crystal	space group	system	functional	remark	result
Mg2TiIr5B2	No. 127	nitrogen incorporated on the boron sublattice (N_B), 1 in every 8 substituted	PET-OMAD-S (machine-learned potential)	-	substitutional energy 3.50 eV
CrMn2Ga	No. 123	-	DFT-PBEsol	doubtful	aggregate compressional wave velocity V_P 6.505 km/s; polycrystalline transverse sound velocity 3.396 km/s; Debye temperature (elastic) 503.1 K